Computed values

Task: estimate the HSE06 result for InBi2LiO6 in R3.
Answer: theoretical bandgap 1.92 eV

Q: What does r2SCAN give for Cu5RhMg6 in Cmmm?
A: The theoretical bandgap is 0.00 eV.

Task: estimate the HSE06 result for BeMgTe2 in Pmn2_1.
Answer: theoretical bandgap 2.72 eV

When C (phase not stated) is measured, the band gap is 5.3 eV.
Task: estimate the r2SCAN+rVV10 result for C in Immm.
Answer: theoretical bandgap 0.89 eV

Task: estimate the HSE06 result for FeTlBr2F in P4/mmm.
Answer: theoretical bandgap 2.29 eV

Task: estimate the r2SCAN+rVV10 result for Ni2Sr2Si in R-3m.
Answer: theoretical bandgap 0.00 eV

Task: estimate the GW (G0W0 from r2SCAN) result for Hf2N2Se in P6_3/mmc.
Answer: theoretical bandgap 1.60 eV

Task: estimate the r2SCAN+rVV10 result for GaSr2TeSe5 in Cmc2_1.
Answer: theoretical bandgap 0.00 eV

Task: estimate the HSE06 result for ZnCaSrSbAs in Cmc2_1.
Answer: theoretical bandgap 0.98 eV

Q: What does HSE06 give for Ag3OF2 in Pnma?
A: The theoretical bandgap is 0.42 eV.

Q: What does HSE06 give for DyP5 in P21/m (remark: 4f levels left out)?
A: The theoretical bandgap is 0.66 eV.

Q: What does HSE06 give for Au6TlCs3S5 in P31m?
A: The theoretical bandgap is 2.99 eV.

Q: What does HSE06 give for HgIn4As4Se in R3m?
A: The theoretical bandgap is 0.30 eV.

Q: What does HSE06 give for NbCe6O12 in R-3?
A: The theoretical bandgap is 0.00 eV.

Q: What does HSE06 give for Na3LiSb2S6 in C2/m?
A: The theoretical bandgap is 0.00 eV.

Q: What does r2SCAN give for La2Rh4AuSn3 in P-4m2?
A: The theoretical bandgap is 0.00 eV.

Task: estimate the HSE06 result for LaIrPdSb2 in P4/nmm.
Answer: theoretical bandgap 0.00 eV

Task: estimate the HSE06 result for Pb2Sb2Te5 in P-3m1.
Answer: theoretical bandgap 0.69 eV

Task: estimate the HSE06 result for C8H15ClN4O3 in P-1.
Answer: theoretical bandgap 3.27 eV

Task: estimate the HSE06 result for NpCoRb2O6 in I4/mmm.
Answer: theoretical bandgap 2.14 eV

Task: estimate the HSE06 result for Bi4Sr3BaO12 in P1.
Answer: theoretical bandgap 1.09 eV

Q: What does HSE06 give for Rb4GeSe4 in P4_2/nmc?
A: The theoretical bandgap is 2.85 eV.

Q: What does r2SCAN give for Co2MgSrGe2 in P-3m1?
A: The theoretical bandgap is 0.00 eV.

Task: estimate the r2SCAN result for PdNbTi3 in C2/m.
Answer: theoretical bandgap 0.00 eV